Benchmark for La2CdO2Se2 (P42/nmc)

### Density
| source | value | notes |
|---|---|---|
| expt. | 6.239 g/cm³ | tetragonal, calculated from X-ray cell |
| r2SCAN meta-GGA | 6.18 g/cm³ | calculated |
| r2SCAN+rVV10 | 6.27 g/cm³ | calculated |
| DFT (PBE) | 6.09 g/cm³ | calculated |

### Band gap
| source | value | notes |
|---|---|---|
| expt. | 3.3 eV | tetragonal, approximate |
| r2SCAN+rVV10 | 2.60 eV | calculated |
| r2SCAN meta-GGA | 2.57 eV | calculated |
| HSE06 hybrid DFT | 3.03 eV | calculated |
| DD-r2SCANH with spin-orbit coupling | 3.43 eV | calculated |
| DFT (PBE) | 1.97 eV | calculated |